First-principles data

We ran hybrid DFT (HSE06) on near-interfacial oxygen vacancy in the SiO2/Si(001) system (at a depth of 3.1 Å in amorphous SiO2 from interface 2, 2-fold coordinated by Si) (remark: one site in one model) and found that its net spin moment, q = 0 is 0.00 μ_B and its shortest distance between Si atoms on opposite sides of the vacancy, charge state 0 is 2.42 Å. When the N(O)–H(i) complex in β-Ga2O3 (C2/m) (0 charge state, 3-fold coordinated O site, Cs symmetry) is calculated with HSE06 at r2SCAN's lattice, the H...O separation between the hydrogen of the defect and the closest acceptor it points towards is 1.673 Å and the N–H bond length at the defect is 1.026 Å. When the reaction Ti(N(CH3)2)3(Cp)* → Ti(cyclo[CCHCHCHCH])(N(CH3)2)3* + H* on N/Ti-terminated TiN(100) is calculated with r2SCAN+rVV10//rev-vdW-DF2 (remark: this method puts whole depositions too far uphill), the reaction energy for separately adsorbed reactants and products is -1.11 eV. When the dissociation of adsorbed SiI into adsorbed I and Si atoms on the Si-terminated (111) surface of C54-TiSi2 is calculated with harmonic transition-state theory on r2SCAN+rVV10//rev-vdW-DF2 (remark: the same calculation in rev-vdW-DF2 missed its lab check on barriers; the surface itself rearranges; the saddle is mainly another motion than the bond's breaking), the log10 of the backward rate constant in site⁻¹ s⁻¹ at 300 °C and unit coverages is 7.1. We ran DD-PBE0 on N on O's site in amorphous In-Ga oxide (In:Ga = 1:1) (at an O site originally bonded to Ga at 1.90 Å, Ga at 1.92 Å, In at 2.24 Å, Fermi level at the conduction band minimum, against ½N2 and ½O2) (remark: a learned potential made the glass; not checked against measurements, and a related check on crystals missed; one site in one model; may include the glass's own relaxation; includes a lasting rearrangement of the glass) and found that its formation energy in charge state +1 is 5.24 eV. We ran DFT (r2SCAN) on an O atom (bonded to 4 In; 3.28 Å from the defect) at an O vacancy (charge 0; the missing O was bonded to 4 In; nearest metals In at 1.6 Å, In at 1.8 Å, In at 2.2 Å, In at 2.5 Å and In at 3.6 Å) in amorphous In2O3 (remark: such values missed their lab check; a learned potential made the glass) and found that its ¹⁷O QCC (C_Q) is 3.49 MHz and its quadrupolar asymmetry parameter η_Q is 0.43. When the third intermediate in the aqueous cleavage of the Si-O bond of Si(NH2)(OH)2-OSiH3 (a cluster model of silicon oxynitride) by acid hydrolysis with H3O⁺ (3 further explicit waters, etchant at 1 mol/L, associative path; at this point: adduct) is calculated with ωB97M-V/SMD//B3LYP-D4, the WBI(Si–O_leaving) is 0.40, the intrinsic atomic orbital (IAO) charge on the Si center is 1.87 e and the IAO partial charge of the leaving oxygen atom is -0.85 e. We ran DFT-PBEsol on anatase-phase TiO2 with 2 Nd substituted for Ti and 1 O atom removed in a cell of 16 formula units (most stable of the configurations tested, unstressed P1 structure, axes as in ideal anatase with a ≤ b, single-domain constant-strain values at 0 K) (remark: the same calculation in r2SCAN+rVV10 missed its lab check; functionals disagree over twofold along one direction; the cell is polar, so this may be a frozen ferroelectric's response) and found that its minimum eigenvalue of the total (electronic + ionic) dielectric tensor is 23.3, its middle eigenvalue of ε_static is 35.9 and its largest principal static dielectric constant is 51.6.